DFT results

Task: estimate the DFT-HSE06 result for the (100) surface of ZnTe [P42/mnm] (18.5 Å film).
Answer: calculated energy band gap 2.47 eV
Experimentally, bulk ZnTe (cubic, F-43m) has a band gap of 2.26 eV (300 K).

Q: What does DFT-HSE06 give for ZnAuAg3 [Cm]?
A: The calculated energy band gap is 0.00 eV.

Task: estimate the DFT-HSE06 result for BaCd2N2 [P-3m1].
Answer: calculated energy band gap 0.75 eV

Q: What does DFT-HSE06 give for the (100) surface of Sr2CuCrO3S [P4/nmm] (7.7 Å film)?
A: The calculated energy band gap is 2.35 eV.